Relaxed structures from a DFT study of an Al vacancy near the interface of pseudomorphic Al0.25Ga0.75N on GaN(0001)

They can include metastable forms and reference structures, such as a clean host or a free molecule. Learned potentials proposed many of the starting structures, and made any amorphous part.

A periodic cell (Al19Ga140N160, charge -1), relaxed in r2SCAN:
319
Lattice="12.7344 0 0 0 11.0283 0 0 0 25.7721" pbc="T T T"
N 3.171 1.844 0.662
N 6.351 1.846 0.703
N 9.53 1.843 0.66
N 12.718 1.844 0.716
N 1.578 4.602 0.717
N 4.767 4.601 0.706
N 7.941 4.601 0.703
N 11.127 4.6 0.716
N 3.173 7.363 0.71
N 6.355 7.364 0.656
N 9.536 7.361 0.708
N 12.721 7.358 0.671
N 1.583 10.112 0.709
N 4.761 10.117 0.704
N 7.944 10.116 0.696
N 11.126 10.113 0.714
Ga 1.585 0.926 1.339
Ga 4.757 0.928 1.339
Ga 7.948 0.926 1.338
Ga 11.12 0.928 1.34
Ga 3.174 3.676 1.338
Ga 6.355 3.681 1.349
Ga 9.534 3.674 1.338
Ga 1.577 6.443 1.342
Ga 4.771 6.443 1.336
Ga 7.94 6.442 1.335
Ga 11.133 6.442 1.341
Ga 6.355 9.193 1.337
Ga 9.534 9.197 1.348
Ga 12.723 9.19 1.341
Ga 12.721 3.682 1.353
Ga 3.174 9.197 1.353
N 1.595 0.918 3.292
N 4.774 0.918 3.291
N 7.958 0.917 3.291
N 11.139 0.919 3.292
N 0.001 3.675 3.301
N 3.185 3.671 3.29
N 6.367 3.672 3.298
N 9.549 3.671 3.291
N 1.592 6.434 3.294
N 4.778 6.432 3.291
N 7.956 6.432 3.289
N 11.144 6.434 3.292
N 0.002 9.188 3.293
N 3.185 9.19 3.3
N 6.367 9.188 3.29
N 9.547 9.19 3.298
Ga 0.002 1.834 3.936
Ga 3.185 1.835 3.942
Ga 6.367 1.834 3.94
Ga 9.55 1.835 3.941
Ga 1.596 4.593 3.937
Ga 4.776 4.592 3.938
Ga 7.959 4.592 3.936
Ga 11.143 4.593 3.935
Ga 9.551 7.349 3.934
Ga 0.002 7.35 3.94
Ga 3.186 7.351 3.938
Ga 6.368 7.352 3.939
Ga 1.594 10.108 3.941
Ga 4.778 10.109 3.941
Ga 7.958 10.108 3.941
Ga 11.144 10.107 3.934
N 0.017 1.827 5.885
N 3.2 1.827 5.889
N 6.378 1.827 5.889
N 9.563 1.827 5.89
N 1.609 4.585 5.886
N 4.789 4.583 5.888
N 7.971 4.584 5.887
N 11.157 4.586 5.883
N 0.015 7.342 5.887
N 3.197 7.345 5.887
N 6.38 7.346 5.889
N 9.565 7.343 5.884
N 1.608 10.101 5.892
N 4.789 10.103 5.89
N 7.97 10.102 5.893
N 11.158 10.1 5.883
Ga 1.611 0.911 6.542
Ga 4.788 0.91 6.547
Ga 7.97 0.912 6.541
Ga 11.161 0.908 6.531
Ga 0.017 3.665 6.532
Ga 3.198 3.661 6.541
Ga 6.38 3.662 6.54
Ga 9.568 3.667 6.53
Ga 1.608 6.421 6.533
Ga 4.788 6.421 6.53
Ga 7.974 6.423 6.528
Ga 11.159 6.422 6.532
Ga 0.016 9.18 6.534
Ga 3.201 9.181 6.544
Ga 6.377 9.183 6.541
Ga 9.568 9.181 6.53
N 1.627 0.905 8.487
N 4.8 0.903 8.494
N 7.981 0.908 8.492
N 11.176 0.901 8.476
N 3.209 3.65 8.486
N 0.028 3.659 8.477
N 6.394 3.65 8.491
N 9.583 3.662 8.476
N 1.619 6.413 8.478
N 4.799 6.412 8.473
N 7.988 6.416 8.474
N 11.172 6.415 8.48
N 0.028 9.172 8.479
N 3.217 9.175 8.495
N 6.386 9.178 8.492
N 9.583 9.174 8.479
Ga 0.036 1.821 9.136
Ga 9.589 1.823 9.118
Ga 1.622 4.573 9.137
Ga 4.796 4.574 9.131
Ga 7.991 4.576 9.118
Ga 11.178 4.577 9.13
Ga 0.033 7.335 9.13
Ga 3.21 7.328 9.13
Ga 6.39 7.328 9.115
Ga 9.582 7.333 9.122
Ga 1.618 10.097 9.135
Ga 7.99 10.091 9.117
Ga 11.179 10.095 9.13
Ga 3.216 1.817 9.172
Ga 6.381 1.813 9.163
Ga 4.8 10.106 9.165
N 0.047 1.818 11.072
N 3.231 1.809 11.113
N 6.389 1.801 11.126
N 9.608 1.818 11.06
N 1.628 4.565 11.071
N 4.811 4.572 11.063
N 8.011 4.574 11.065
N 11.186 4.572 11.08
N 0.04 7.327 11.074
N 3.218 7.309 11.075
N 6.406 7.317 11.055
N 9.595 7.327 11.072
N 1.626 10.084 11.068
N 4.814 10.105 11.127
N 8.008 10.083 11.062
N 11.192 10.092 11.08
Ga 8.022 0.893 11.69
Ga 11.207 0.905 11.735
Ga 0.052 3.644 11.727
Ga 9.599 3.65 11.714
Ga 6.402 3.67 11.688
Ga 1.625 6.387 11.738
Ga 4.813 6.396 11.726
Ga 8.001 6.41 11.706
Ga 11.189 6.408 11.72
Ga 0.05 9.165 11.735
Ga 3.202 9.153 11.695
Ga 6.42 9.153 11.689
Ga 9.604 9.168 11.703
Ga 1.643 0.898 11.801
Ga 3.22 3.641 11.797
Ga 4.771 0.918 11.884
N 8.137 0.897 13.635
N 6.437 3.69 13.628
N 3.202 9.116 13.633
N 6.489 9.06 13.633
N 9.615 9.161 13.648
N 1.563 0.818 13.667
N 11.173 0.918 13.691
N 0.051 3.64 13.677
N 9.609 3.615 13.676
N 3.242 3.76 13.662
N 1.575 6.417 13.694
N 4.875 6.445 13.68
N 7.999 6.416 13.666
N 11.211 6.411 13.681
N 0.028 9.092 13.689
N 5 0.786 13.853
Ga 6.567 1.86 14.179
Ga 4.853 9.916 14.178
Ga 0.122 1.788 14.305
Al 9.648 1.816 14.273
Ga 1.68 4.522 14.304
Ga 4.791 4.551 14.277
Ga 8.025 4.578 14.279
Ga 11.208 4.558 14.293
Al 0.035 7.313 14.282
Ga 3.211 7.285 14.273
Al 6.438 7.295 14.266
Ga 9.606 7.33 14.282
Ga 1.633 10.105 14.28
Ga 8.023 10.083 14.256
Ga 11.207 10.094 14.279
Ga 4.839 0.879 15.913
N 9.618 1.823 16.174
N 6.481 1.893 16.155
N 7.975 4.57 16.242
N 0.034 7.313 16.187
N 3.204 7.345 16.244
N 6.407 7.322 16.167
N 9.586 7.374 16.248
N 4.778 9.983 16.155
N 8.023 10.077 16.22
N 0.119 1.836 16.3
N 1.645 4.488 16.299
N 4.839 4.547 16.258
N 11.227 4.548 16.261
N 1.656 10.069 16.263
N 11.148 10.074 16.252
Ga 8.004 0.909 16.805
Ga 11.199 0.905 16.849
Al 6.404 3.665 16.804
Ga 9.589 3.655 16.841
Ga 4.809 6.418 16.831
Ga 7.986 6.424 16.843
Ga 11.175 6.412 16.85
Ga 0.028 9.155 16.844
Al 3.206 9.158 16.805
Ga 6.396 9.169 16.803
Al 9.578 9.181 16.83
Al 0.054 3.64 16.872
Ga 1.62 6.387 16.85
Ga 1.663 0.836 16.99
Ga 3.285 3.651 16.987
N 3.617 1.585 17.164
N 4.45 1.104 18.599
N 6.337 3.722 18.705
N 3.129 9.196 18.708
N 9.52 9.203 18.729
N 11.049 0.944 18.811
N 7.92 0.958 18.771
N 9.525 3.649 18.805
N 12.708 3.685 18.771
N 1.531 6.481 18.815
N 4.794 6.481 18.8
N 7.905 6.476 18.805
N 11.153 6.457 18.814
N 6.32 9.2 18.77
N 12.698 9.156 18.813
N 1.503 0.932 18.925
N 3.13 3.74 18.923
Ga 6.271 1.892 19.27
Ga 4.684 10.161 19.271
Al 9.492 1.85 19.393
Ga 4.766 4.64 19.435
Ga 7.932 4.611 19.395
Ga 11.118 4.601 19.415
Ga 3.164 7.373 19.399
Al 6.341 7.389 19.388
Ga 9.531 7.373 19.403
Al 12.704 7.366 19.411
Ga 1.548 10.096 19.441
Ga 7.928 10.128 19.379
Ga 11.104 10.115 19.406
Al 3.013 1.934 19.458
Ga 12.641 1.86 19.453
Ga 1.526 4.65 19.454
N 3.12 1.872 21.328
N 6.291 1.888 21.27
N 9.499 1.853 21.286
N 6.337 7.383 21.281
N 12.702 7.368 21.305
N 4.697 10.147 21.271
N 7.958 10.11 21.342
N 12.674 1.898 21.407
N 1.511 4.608 21.409
N 4.782 4.607 21.386
N 7.89 4.592 21.357
N 11.137 4.592 21.378
N 3.159 7.413 21.363
N 9.521 7.406 21.366
N 1.585 10.097 21.392
N 11.074 10.105 21.37
Ga 7.902 0.944 21.927
Ga 4.716 0.951 21.948
Al 6.331 3.685 21.945
Al 3.16 9.217 21.95
Ga 6.321 9.222 21.925
Ga 1.542 0.935 21.984
Ga 11.08 0.934 21.98
Ga 3.147 3.707 21.983
Ga 9.513 3.683 21.966
Al 12.691 3.698 21.997
Ga 1.556 6.469 21.985
Ga 4.759 6.467 21.971
Ga 7.919 6.457 21.959
Ga 11.117 6.452 21.974
Al 9.513 9.207 21.963
Ga 12.694 9.194 21.982
N 6.343 3.679 23.844
N 3.169 9.209 23.848
N 11.072 0.948 23.935
N 1.595 0.951 23.938
N 4.712 0.954 23.907
N 7.955 0.956 23.895
N 9.523 3.647 23.924
N 3.159 3.654 23.937
N 12.706 3.691 23.886
N 1.536 6.475 23.939
N 4.789 6.47 23.926
N 7.897 6.466 23.918
N 11.152 6.467 23.932
N 6.334 9.17 23.894
N 9.52 9.203 23.858
N 12.706 9.162 23.937
Al 9.515 1.848 24.533
Al 3.157 1.852 24.536
Ga 6.338 1.852 24.524
Ga 12.702 1.853 24.538
Ga 1.564 4.61 24.539
Ga 4.761 4.606 24.525
Ga 7.927 4.603 24.521
Ga 11.116 4.606 24.538
Ga 3.166 7.376 24.531
Al 6.345 7.372 24.528
Ga 9.524 7.369 24.528
Al 12.71 7.365 24.548
Ga 1.575 10.117 24.529
Ga 4.75 10.124 24.525
Ga 7.931 10.124 24.511
Ga 11.109 10.117 24.535

A periodic cell (Al19Ga140N160, charge -1), relaxed in r2SCAN:
319
Lattice="12.7344 0 0 0 11.0283 0 0 0 25.7721" pbc="T T T"
N -0.001 1.839 0.709
N 3.182 1.837 0.662
N 6.366 1.839 0.709
N 9.55 1.837 0.666
N 1.589 4.593 0.709
N 4.776 4.593 0.709
N 7.956 4.594 0.712
N 11.143 4.594 0.712
N 3.182 7.353 0.711
N 6.366 7.352 0.666
N 9.55 7.354 0.712
N 12.733 7.352 0.666
N 1.592 10.108 0.709
N 4.773 10.108 0.709
N 7.96 10.107 0.712
N 11.139 10.107 0.712
Ga 1.596 0.921 1.334
Ga 4.769 0.921 1.334
Ga 7.962 0.922 1.336
Ga 11.136 0.922 1.336
Ga -0.001 3.675 1.346
Ga 3.182 3.669 1.334
Ga 6.365 3.675 1.346
Ga 9.549 3.67 1.336
Ga 1.585 6.435 1.335
Ga 4.779 6.435 1.335
Ga 7.953 6.436 1.337
Ga 11.146 6.436 1.337
Ga -0.001 9.184 1.336
Ga 3.182 9.19 1.346
Ga 6.365 9.184 1.335
Ga 9.549 9.19 1.349
N 1.592 0.92 3.288
N 4.772 0.92 3.288
N 7.959 0.92 3.29
N 11.139 0.92 3.29
N 3.182 3.674 3.288
N 6.366 3.676 3.297
N 9.549 3.674 3.29
N 12.733 3.676 3.297
N 1.588 6.434 3.289
N 4.776 6.434 3.289
N 7.956 6.435 3.291
N 11.143 6.435 3.291
N 3.182 9.191 3.296
N 6.366 9.188 3.29
N 9.549 9.19 3.299
N 12.733 9.188 3.29
Ga -0.001 1.837 3.93
Ga 3.182 1.838 3.933
Ga 6.365 1.837 3.93
Ga 9.549 1.838 3.934
Ga 1.592 4.596 3.93
Ga 4.773 4.596 3.93
Ga 7.959 4.596 3.93
Ga 11.14 4.596 3.93
Ga 3.182 7.351 3.929
Ga 6.366 7.352 3.934
Ga 9.549 7.352 3.933
Ga 12.733 7.352 3.934
Ga 1.59 10.11 3.93
Ga 4.775 10.11 3.93
Ga 7.957 10.11 3.931
Ga 11.142 10.11 3.931
N 3.182 1.838 5.882
N 6.366 1.838 5.881
N 9.55 1.839 5.885
N 12.733 1.838 5.881
N 1.591 4.596 5.881
N 4.773 4.596 5.881
N 7.959 4.597 5.882
N 11.14 4.597 5.882
N 3.182 7.352 5.88
N 6.366 7.353 5.885
N 9.549 7.353 5.885
N 12.733 7.353 5.885
N 1.59 10.11 5.882
N 4.774 10.11 5.882
N 7.958 10.11 5.883
N 11.141 10.11 5.883
Ga 1.591 0.92 6.526
Ga 4.773 0.92 6.525
Ga 7.957 0.919 6.526
Ga 11.142 0.919 6.526
Ga 3.182 3.676 6.525
Ga 6.366 3.677 6.522
Ga 9.549 3.678 6.526
Ga 12.732 3.677 6.522
Ga 1.591 6.434 6.525
Ga 4.773 6.434 6.525
Ga 7.957 6.434 6.527
Ga 11.141 6.434 6.527
Ga 3.182 9.19 6.524
Ga 6.366 9.192 6.526
Ga 9.549 9.192 6.529
Ga 12.733 9.191 6.526
N 1.591 0.92 8.473
N 4.773 0.92 8.473
N 7.958 0.92 8.474
N 11.14 0.919 8.474
N 3.182 3.676 8.472
N 6.368 3.679 8.47
N 9.549 3.678 8.476
N 12.73 3.678 8.47
N 1.59 6.435 8.473
N 4.773 6.436 8.473
N 7.958 6.435 8.477
N 11.14 6.435 8.477
N 3.182 9.188 8.473
N 6.367 9.192 8.475
N 9.549 9.193 8.481
N 12.731 9.191 8.475
Ga -0.001 1.84 9.118
Ga 3.182 1.839 9.124
Ga 6.366 1.84 9.117
Ga 9.55 1.839 9.119
Ga 1.59 4.596 9.116
Ga 4.775 4.596 9.116
Ga 7.958 4.597 9.121
Ga 11.141 4.596 9.121
Ga 0 7.354 9.12
Ga 3.182 7.351 9.124
Ga 6.364 7.354 9.12
Ga 9.549 7.353 9.122
Ga 1.591 10.11 9.12
Ga 4.773 10.11 9.119
Ga 7.954 10.113 9.124
Ga 11.144 10.113 9.124
N 3.183 1.84 11.07
N 6.371 1.844 11.057
N 9.551 1.841 11.065
N 12.73 1.842 11.058
N 1.585 4.597 11.056
N 4.782 4.598 11.055
N 7.963 4.601 11.072
N 11.138 4.599 11.072
N 3.182 7.345 11.074
N 6.366 7.355 11.066
N 9.55 7.354 11.074
N 12.733 7.354 11.066
N 1.591 10.105 11.061
N 4.772 10.106 11.06
N 7.953 10.115 11.075
N 11.145 10.114 11.075
Ga 1.599 0.924 11.739
Ga 4.769 0.925 11.735
Ga 7.954 0.928 11.719
Ga 11.147 0.927 11.72
Ga 0.002 3.675 11.704
Ga 3.184 3.673 11.732
Ga 6.364 3.677 11.703
Ga 9.55 3.676 11.715
Ga 1.589 6.426 11.722
Ga 4.776 6.427 11.721
Ga 7.955 6.438 11.716
Ga 11.144 6.437 11.716
Ga 0.004 9.192 11.723
Ga 3.181 9.191 11.706
Ga 6.358 9.194 11.722
Ga 9.549 9.197 11.706
N 1.41 0.818 13.611
N 4.957 0.821 13.608
N 6.377 3.683 13.649
N 3.185 3.877 13.599
N 8.017 0.942 13.674
N 11.086 0.94 13.674
N 9.55 3.646 13.675
N 12.724 3.681 13.65
N 7.934 6.449 13.675
N 11.163 6.447 13.674
N 1.541 6.47 13.676
N 4.823 6.473 13.675
N 6.382 9.139 13.676
N 12.708 9.131 13.677
N 3.179 9.182 13.651
N 9.548 9.192 13.652
Ga 0.005 1.848 14.3
Ga 6.364 1.848 14.298
Al 9.551 1.85 14.286
Ga 1.591 4.587 14.293
Ga 4.776 4.589 14.292
Ga 7.959 4.596 14.291
Ga 11.142 4.595 14.292
Ga 3.181 7.344 14.284
Al 12.721 7.348 14.282
Al 6.376 7.351 14.283
Ga 9.55 7.356 14.29
Ga 1.589 10.105 14.296
Ga 4.765 10.109 14.297
Ga 7.954 10.118 14.285
Ga 11.143 10.117 14.287
N 9.55 1.842 16.18
N 6.372 7.35 16.178
N 12.726 7.349 16.178
N 3.182 7.384 16.248
N 7.989 10.093 16.248
N 11.107 10.092 16.249
N 6.377 1.876 16.255
N 12.721 1.876 16.256
N 1.551 4.582 16.252
N 4.813 4.582 16.252
N 7.929 4.577 16.252
N 11.17 4.577 16.252
N 9.549 7.388 16.25
N 1.615 10.076 16.254
N 4.746 10.076 16.254
N 3.18 1.828 16.412
Ga 1.592 0.916 16.83
Ga 4.771 0.917 16.828
Al 0.001 3.674 16.849
Ga 3.182 3.667 16.822
Al 6.364 3.674 16.848
Ga 1.583 6.434 16.846
Ga 4.78 6.435 16.847
Al 3.181 9.188 16.846
Ga 6.367 9.182 16.849
Al 9.548 9.192 16.844
Ga 12.729 9.18 16.849
Ga 7.964 0.924 16.85
Ga 11.134 0.923 16.851
Ga 9.549 3.67 16.854
Ga 7.953 6.435 16.852
Ga 11.145 6.434 16.852
N 6.367 3.675 18.744
N 12.731 3.675 18.745
N 3.181 9.187 18.743
N 9.549 9.188 18.74
N 1.602 0.924 18.824
N 4.762 0.924 18.823
N 7.995 0.936 18.812
N 11.103 0.936 18.813
N 9.549 3.637 18.814
N 3.182 3.657 18.819
N 7.926 6.449 18.813
N 11.172 6.45 18.813
N 1.554 6.455 18.81
N 4.809 6.455 18.81
N 6.37 9.147 18.811
N 12.727 9.147 18.812
Al 3.182 1.835 19.362
Ga 6.369 1.841 19.41
Al 9.549 1.836 19.411
Ga 12.73 1.841 19.411
Ga 1.585 4.594 19.408
Ga 4.779 4.594 19.408
Ga 7.952 4.59 19.412
Ga 11.147 4.59 19.412
Ga 3.182 7.357 19.408
Al 6.367 7.351 19.409
Ga 9.549 7.358 19.411
Al 12.731 7.35 19.41
Ga 1.592 10.101 19.41
Ga 4.771 10.101 19.409
Ga 7.963 10.105 19.409
Ga 11.135 10.105 19.409
N 3.182 1.836 21.279
N 9.549 1.837 21.303
N 6.367 7.35 21.302
N 12.732 7.35 21.302
N 6.369 1.876 21.374
N 12.73 1.876 21.375
N 1.555 4.576 21.373
N 4.809 4.576 21.373
N 7.926 4.575 21.373
N 11.173 4.575 21.374
N 3.182 7.387 21.371
N 9.549 7.39 21.372
N 1.623 10.085 21.374
N 4.741 10.085 21.373
N 7.991 10.089 21.372
N 11.107 10.089 21.372
Ga 1.601 0.923 21.959
Ga 4.763 0.923 21.958
Ga 7.964 0.921 21.972
Ga 11.135 0.921 21.972
Ga 3.182 3.662 21.958
Al 6.366 3.675 21.972
Ga 9.549 3.667 21.972
Al 12.732 3.675 21.972
Ga 1.584 6.435 21.97
Ga 4.78 6.435 21.97
Ga 7.951 6.436 21.971
Ga 11.147 6.436 21.972
Al 3.182 9.187 21.971
Ga 6.366 9.181 21.971
Al 9.549 9.189 21.973
Ga 12.732 9.181 21.971
N 1.626 0.938 23.923
N 4.738 0.938 23.923
N 7.993 0.938 23.931
N 11.106 0.937 23.931
N 3.182 3.633 23.923
N 9.549 3.635 23.931
N 6.366 3.675 23.867
N 12.732 3.675 23.867
N 1.555 6.452 23.93
N 4.809 6.452 23.93
N 7.923 6.452 23.931
N 11.176 6.452 23.931
N 6.366 9.149 23.93
N 12.732 9.148 23.93
N 3.182 9.188 23.866
N 9.549 9.189 23.867
Ga 0 1.84 24.527
Al 3.182 1.837 24.534
Ga 6.364 1.84 24.527
Al 9.55 1.837 24.54
Ga 1.588 4.591 24.526
Ga 4.776 4.591 24.526
Ga 7.954 4.592 24.53
Ga 11.145 4.592 24.531
Al -0.001 7.351 24.539
Ga 3.182 7.355 24.529
Al 6.366 7.351 24.539
Ga 9.55 7.355 24.531
Ga 1.594 10.107 24.526
Ga 4.77 10.107 24.526
Ga 7.961 10.106 24.53
Ga 11.137 10.106 24.53

A periodic cell (Al19Ga140N160, charge +1), relaxed in r2SCAN:
319
Lattice="12.7344 0 0 0 11.0283 0 0 0 25.7721" pbc="T T T"
N -0.001 1.841 0.713
N 3.182 1.839 0.668
N 6.365 1.841 0.713
N 9.55 1.839 0.668
N 1.59 4.595 0.713
N 4.775 4.595 0.713
N 7.956 4.595 0.713
N 11.144 4.595 0.713
N 0 7.353 0.667
N 3.182 7.355 0.714
N 6.365 7.354 0.667
N 9.55 7.355 0.712
N 1.592 10.11 0.713
N 4.772 10.11 0.713
N 7.959 10.109 0.712
N 11.14 10.109 0.713
Ga 1.596 0.923 1.345
Ga 4.769 0.923 1.344
Ga 7.962 0.923 1.343
Ga 11.136 0.923 1.343
Ga 3.182 3.671 1.345
Ga 9.549 3.671 1.342
Ga 1.585 6.437 1.344
Ga 4.779 6.437 1.344
Ga 7.952 6.437 1.342
Ga 11.146 6.437 1.342
Ga 6.365 9.185 1.343
Ga 12.733 9.185 1.343
Ga -0.001 3.677 1.355
Ga 6.365 3.677 1.355
Ga 3.182 9.191 1.356
Ga 9.549 9.191 1.354
N 1.589 0.919 3.297
N 4.768 0.92 3.297
N 7.955 0.92 3.296
N 11.136 0.92 3.296
N 3.179 3.673 3.297
N 6.362 3.675 3.304
N 9.546 3.673 3.295
N 12.731 3.675 3.304
N 1.586 6.433 3.297
N 4.772 6.433 3.297
N 7.952 6.434 3.295
N 11.14 6.433 3.295
N 3.179 9.19 3.305
N 6.361 9.188 3.296
N 9.546 9.19 3.302
N 12.73 9.187 3.297
Ga 3.179 1.837 3.941
Ga 6.361 1.836 3.938
Ga 9.545 1.837 3.938
Ga 12.73 1.836 3.936
Ga 1.589 4.594 3.938
Ga 4.769 4.594 3.938
Ga 7.954 4.595 3.934
Ga 11.138 4.594 3.934
Ga 3.179 7.351 3.937
Ga 6.362 7.352 3.939
Ga 9.546 7.35 3.933
Ga 12.73 7.351 3.938
Ga 1.587 10.109 3.937
Ga 4.771 10.11 3.938
Ga 7.952 10.109 3.935
Ga 11.138 10.109 3.934
N 3.175 1.836 5.894
N 6.356 1.835 5.893
N 9.542 1.836 5.891
N 12.728 1.835 5.892
N 1.588 4.591 5.894
N 4.766 4.592 5.894
N 7.951 4.593 5.889
N 11.137 4.592 5.889
N 9.543 7.349 5.888
N 12.729 7.349 5.892
N 3.177 7.351 5.892
N 6.359 7.35 5.892
N 1.585 10.108 5.893
N 4.767 10.11 5.894
N 7.95 10.108 5.889
N 11.135 10.107 5.889
Ga 1.585 0.917 6.528
Ga 4.764 0.919 6.536
Ga 7.948 0.917 6.526
Ga 11.134 0.916 6.523
Ga 3.177 3.67 6.536
Ga 6.359 3.674 6.528
Ga 9.543 3.675 6.524
Ga 12.728 3.674 6.527
Ga 1.587 6.429 6.527
Ga 4.767 6.429 6.529
Ga 7.951 6.431 6.524
Ga 11.134 6.43 6.523
Ga 3.176 9.188 6.529
Ga 6.358 9.189 6.527
Ga 9.541 9.187 6.522
Ga 12.727 9.187 6.524
N 1.581 0.915 8.488
N 4.756 0.92 8.495
N 7.943 0.917 8.481
N 11.131 0.915 8.481
N 3.175 3.663 8.495
N 6.357 3.673 8.485
N 9.542 3.674 8.479
N 12.728 3.67 8.487
N 1.585 6.427 8.483
N 4.764 6.428 8.485
N 7.949 6.43 8.479
N 11.133 6.427 8.479
N 3.172 9.188 8.489
N 6.353 9.189 8.482
N 9.537 9.186 8.48
N 12.723 9.185 8.481
Ga 3.165 1.83 9.146
Ga 6.352 1.836 9.125
Ga 9.536 1.836 9.107
Ga 12.723 1.83 9.109
Ga 1.589 4.59 9.124
Ga 4.764 4.59 9.126
Ga 7.95 4.593 9.114
Ga 11.134 4.59 9.113
Ga 3.175 7.348 9.118
Ga 6.357 7.349 9.113
Ga 9.541 7.346 9.111
Ga 12.726 7.344 9.108
Ga 1.578 10.106 9.111
Ga 4.766 10.111 9.125
Ga 7.945 10.108 9.114
Ga 11.129 10.104 9.107
N 3.138 1.816 11.129
N 6.345 1.837 11.079
N 9.533 1.836 11.062
N 12.714 1.824 11.079
N 1.591 4.587 11.078
N 4.762 4.588 11.08
N 7.955 4.594 11.072
N 11.137 4.587 11.073
N 3.174 7.35 11.079
N 9.544 7.343 11.07
N 12.725 7.341 11.063
N 6.359 7.35 11.067
N 1.567 10.1 11.081
N 4.763 10.115 11.079
N 7.943 10.11 11.073
N 11.127 10.102 11.065
Ga 1.548 0.896 11.736
Ga 7.941 0.921 11.707
Ga 11.111 0.908 11.694
Ga 0 3.672 11.691
Ga 6.359 3.676 11.698
Ga 9.543 3.671 11.7
Ga 1.583 6.426 11.705
Ga 4.768 6.43 11.709
Ga 7.948 6.431 11.702
Ga 11.136 6.424 11.701
Ga 3.177 9.192 11.693
Ga 6.352 9.189 11.707
Ga 9.532 9.183 11.689
Ga 12.707 9.171 11.695
Ga 4.748 0.926 11.762
Ga 3.177 3.656 11.761
N 0.03 3.621 13.647
N 3.144 9.243 13.65
N 9.538 9.178 13.641
N 4.865 0.884 13.675
N 8.013 0.943 13.67
N 11.102 0.924 13.658
N 9.561 3.64 13.665
N 6.381 3.693 13.653
N 3.199 3.783 13.672
N 7.931 6.449 13.668
N 11.177 6.43 13.668
N 1.545 6.468 13.669
N 4.806 6.492 13.673
N 6.37 9.148 13.671
N 12.706 9.148 13.659
Ga 0.063 1.741 14.194
Ga 1.531 10.204 14.196
Al 9.561 1.844 14.257
Ga 6.379 1.853 14.266
Ga 1.601 4.597 14.263
Ga 4.788 4.617 14.266
Ga 7.972 4.599 14.276
Ga 11.161 4.567 14.271
Ga 9.553 7.342 14.273
Ga 3.166 7.376 14.265
Al 6.376 7.359 14.26
Al 12.726 7.352 14.257
Ga 4.774 10.119 14.264
Ga 7.952 10.116 14.268
Ga 11.119 10.101 14.262
N 3.146 1.819 14.767
N 3.3 1.905 15.949
N 0.027 1.87 16.189
N 6.397 1.893 16.243
N 9.567 1.852 16.158
N 1.563 4.59 16.238
N 4.834 4.602 16.243
N 7.943 4.583 16.241
N 11.19 4.573 16.233
N -0.001 7.356 16.157
N 3.185 7.403 16.233
N 6.384 7.358 16.163
N 9.56 7.389 16.236
N 1.626 10.114 16.19
N 4.753 10.089 16.24
N 7.997 10.1 16.236
N 11.112 10.096 16.229
Ga 8.005 0.925 16.842
Ga 11.124 0.922 16.825
Al 0.009 3.679 16.826
Al 6.391 3.693 16.849
Ga 9.563 3.68 16.843
Ga 7.968 6.438 16.845
Ga 11.149 6.433 16.839
Ga 1.581 6.469 16.84
Ga 4.798 6.478 16.841
Al 3.186 9.2 16.825
Ga 6.396 9.171 16.843
Al 9.554 9.189 16.834
Ga 12.716 9.171 16.825
Ga 1.412 0.815 16.917
Ga 4.958 0.836 16.885
Ga 3.202 3.879 16.884
N 0.008 3.674 18.718
N 6.377 3.685 18.736
N 3.183 9.199 18.717
N 9.558 9.196 18.726
N 1.638 0.946 18.793
N 4.748 0.947 18.783
N 8.002 0.944 18.798
N 11.124 0.945 18.784
N 3.193 3.64 18.782
N 9.56 3.643 18.799
N 1.564 6.456 18.795
N 4.813 6.461 18.797
N 7.933 6.459 18.801
N 11.183 6.456 18.795
N 0.011 9.161 18.783
N 6.372 9.16 18.798
Al 3.198 1.847 19.405
Al 9.561 1.845 19.407
Ga 6.391 1.862 19.42
Ga 12.724 1.864 19.426
Ga 1.577 4.601 19.414
Ga 4.806 4.607 19.42
Ga 7.968 4.602 19.414
Ga 11.153 4.599 19.407
Al 0.003 7.356 19.404
Ga 3.188 7.363 19.409
Al 6.377 7.358 19.411
Ga 9.558 7.364 19.409
Ga 1.606 10.088 19.426
Ga 4.772 10.096 19.415
Ga 7.974 10.11 19.412
Ga 11.141 10.11 19.405
N 3.189 1.843 21.281
N 9.558 1.841 21.291
N 0.005 7.358 21.289
N 6.371 7.356 21.294
N 0.007 1.879 21.364
N 6.371 1.879 21.363
N 1.564 4.579 21.359
N 4.811 4.58 21.363
N 7.932 4.58 21.365
N 11.183 4.579 21.36
N 3.187 7.397 21.36
N 9.556 7.394 21.362
N 1.629 10.096 21.364
N 4.744 10.096 21.36
N 7.996 10.094 21.363
N 11.115 10.095 21.357
Ga 1.605 0.928 21.98
Ga 4.773 0.927 21.978
Ga 7.973 0.925 21.977
Ga 11.138 0.924 21.979
Al 0.003 3.682 21.979
Ga 3.188 3.673 21.978
Al 6.373 3.681 21.978
Ga 9.557 3.672 21.976
Ga 1.588 6.444 21.975
Ga 4.786 6.444 21.978
Ga 7.958 6.442 21.977
Ga 11.153 6.441 21.974
Ga 0 9.185 21.978
Al 3.188 9.193 21.979
Ga 6.373 9.186 21.977
Al 9.555 9.193 21.974
N 1.63 0.942 23.925
N 4.741 0.942 23.925
N 7.996 0.942 23.926
N 11.11 0.941 23.927
N 3.185 3.637 23.925
N 9.553 3.638 23.926
N 0.003 3.678 23.864
N 6.368 3.679 23.864
N 1.559 6.455 23.924
N 4.811 6.456 23.926
N 7.926 6.456 23.927
N 11.18 6.456 23.925
N 0.002 9.153 23.926
N 3.185 9.193 23.864
N 6.368 9.153 23.926
N 9.553 9.194 23.862
Ga 0.002 1.845 24.539
Al 3.185 1.841 24.547
Ga 6.369 1.846 24.538
Al 9.552 1.841 24.545
Ga 1.589 4.596 24.538
Ga 4.781 4.595 24.538
Ga 7.957 4.596 24.537
Ga 11.148 4.596 24.537
Al 0.001 7.354 24.545
Ga 3.185 7.359 24.539
Al 6.368 7.355 24.545
Ga 9.553 7.36 24.536
Ga 1.597 10.109 24.539
Ga 4.773 10.109 24.539
Ga 7.965 10.109 24.537
Ga 11.139 10.109 24.538
